1. gas-phase dissociative electron attachment e⁻ + ZnMe(NiPr2) → Zn(NiPr2) + CH3⁻: r²SCAN-D4//ωB97X-D3(BJ) (remark: not checked against measurements) thermodynamic threshold (T = 0 K) 3.18 eV
2. reaction TeCl$_{4}$(g) + e⁻ → TeCl$_{3}$(g) + Cl⁻(g): B2GP-PLYP-D3(BJ)//ωB97X-D3(BJ) (remark: not checked against measurements) thermodynamic threshold (T = 0 K) -1.08 eV
3. the gas-phase dissociative ionization e⁻ + Co(allyl)(CO) → Co(allyl)⁺ + CO + 2 e⁻: PBE0-D3(BJ)//ωB97X-D3(BJ) (remark: not checked against measurements) thermodynamic threshold (T = 0 K) 8.62 eV
4. electron-impact ion-pair formation from gas-phase InBr$_{3}$(CO) giving InBr$_{2}$(CO)⁺ and Br⁻: B2GP-PLYP-D3(BJ)//ωB97X-D3(BJ) (remark: not checked against measurements) thermodynamic threshold (T = 0 K) 7.46 eV
5. process e⁻ + Si(SiH$_{3}$)$_{2}$ → Si(SiH$_{3}$) + SiH$_{3}$⁻ (dissociative attachment, gas phase): r²SCAN-D4//ωB97X-D3(BJ) (remark: not checked against measurements) thermodynamic threshold (T = 0 K) 1.27 eV
6. the gas-phase dissociative electron attachment e⁻ + HfF(NH2) → HfF⁻ + NH2: PBE0-D3(BJ)//ωB97X-D3(BJ) (remark: not checked against measurements; the spin-orbit correction may lower a closed shell slightly too much) thermodynamic threshold (T = 0 K) 4.11 eV
7. EI fragmentation Ru(CO)(PH$_{3}$) + e⁻ → [PH$_{3}$]⁺ + Ru(CO) + 2e⁻ (gas phase): r²SCAN-D4//ωB97X-D3(BJ) (remark: not checked against measurements; a ground state's spin is unsure) thermodynamic threshold (T = 0 K) 11.04 eV
8. gas-phase dissociative electron attachment e⁻ + Ta(NtBu)(NEt2)2 → Ta(NtBu)(NEt2) + NEt2⁻: PBE0-D3(BJ)//ωB97X-D3(BJ) (remark: not checked against measurements) thermodynamic threshold (T = 0 K) 3.35 eV
9. EI fragmentation pathway VO + e⁻ → V⁺ + O + 2e⁻ (gas phase): PBE0-D3(BJ)//ωB97X-D3(BJ) (remark: not checked against measurements) thermodynamic threshold (T = 0 K) 12.96 eV
10. gas-phase PH$_{2}$⁺ production via e⁻ + PH$_{2}$(NCO) → PH$_{2}$⁺ + NCO + 2e⁻: PBE0-D3(BJ)//ωB97X-D3(BJ) (remark: not checked against measurements) thermodynamic threshold (T = 0 K) 13.54 eV
11. gas-phase ion-pair formation e⁻ + Ge(SiMe3)Cl3 → GeCl3⁻ + SiMe3⁺ + e⁻: B2GP-PLYP-D3(BJ)//ωB97X-D3(BJ) (remark: not checked against measurements) thermodynamic threshold (T = 0 K) 5.83 eV
12. reaction Ti(SiH$_{3}$)Cl$_{3}$(g) + e⁻ → Ti(SiH$_{3}$)Cl$_{2}$(g) + Cl⁻(g): r²SCAN-D4//ωB97X-D3(BJ) (remark: not checked against measurements) thermodynamic threshold (T = 0 K) 0.97 eV
13. gas-phase dissociative electron attachment e⁻ + HfCp2H → HfCp2⁻ + H: ωB97M-V//ωB97X-D3(BJ) (remark: not checked against measurements) thermodynamic threshold (T = 0 K) 3.36 eV
14. formation of a rearranged TiH$_{3}$⁺ ion via e⁻ + TiH$_{3}$Cl → TiH$_{3}$⁺ + Cl + 2e⁻ in the gas phase: B2GP-PLYP-D3(BJ)//ωB97X-D3(BJ) (remark: not checked against measurements) thermodynamic threshold (T = 0 K) 11.50 eV
15. dissociative electron attachment to gas-phase AsH(OH) producing AsH⁻ and OH: PBE0-D3(BJ)//ωB97X-D3(BJ) (remark: not checked against measurements) thermodynamic threshold (T = 0 K) 2.19 eV
16. gas-phase dissociative electron attachment e⁻ + Mo(iPr)F5 → Mo(iPr)F4 + F⁻: ωB97M-V//ωB97X-D3(BJ) (remark: not checked against measurements) thermodynamic threshold (T = 0 K) -0.08 eV
17. electron-impact ion-pair formation from gas-phase InH(NH$_{3}$) giving In(NH$_{3}$)⁺ and H⁻: ωB97M-V//ωB97X-D3(BJ) (remark: not checked against measurements) thermodynamic threshold (T = 0 K) 6.75 eV
18. gas-phase dissociative electron attachment e⁻ + SiMe2(OSiMe3)2 → (CH3)3SiOSi(CH3)OSi(CH3)3⁻ + CH3, parent molecule: octamethyltrisiloxane: ωB97M-V//ωB97X-D3(BJ) (remark: not checked against measurements) thermodynamic threshold (T = 0 K) 2.80 eV
19. gas-phase ion-pair formation e⁻ + PGMEA → CH3OCH2CH(CH3)OCO⁺ (as loosely held pieces) + CH3⁻ + e⁻, parent molecule: 1-methoxy-2-propyl acetate: B2GP-PLYP-D3(BJ)//ωB97X-D3(BJ) (remark: not checked against measurements) thermodynamic threshold (T = 0 K) 9.75 eV
20. reaction AsCl$_{2}$(NCO)(g) + e⁻ → AsCl(NCO)(g) + Cl⁻(g): CCSD(T)//ωB97X-D3(BJ) (remark: not checked against measurements) thermodynamic threshold (T = 0 K) -0.36 eV
21. gas-phase dissociative ionization e⁻ + Ta(O)H(OiPr)2 → Ta(O)H(OiPr)⁺ + OiPr + 2 e⁻: r²SCAN-D4//ωB97X-D3(BJ) (remark: not checked against measurements) thermodynamic threshold (T = 0 K) 12.54 eV
22. the gas-phase dissociative electron attachment e⁻ + ZnMe(SiH3) → ZnMe⁻ + SiH3: r²SCAN-D4//ωB97X-D3(BJ) (remark: not checked against measurements) thermodynamic threshold (T = 0 K) 2.09 eV
23. ionizing collision of an electron with a free RuH$_{2}$(CO)$_{2}$ molecule producing RuH(CO)$_{2}$ + H⁺ + 2e: ωB97M-V//ωB97X-D3(BJ) (remark: not checked against measurements) thermodynamic threshold (T = 0 K) 16.35 eV
24. the gas-phase dissociative electron attachment e⁻ + MoCl4(NH2) → MoCl3(NH2) + Cl⁻: CCSD(T)//ωB97X-D3(BJ) (remark: not checked against measurements; some of this molecule's thresholds have a large triples correction) thermodynamic threshold (T = 0 K) -1.01 eV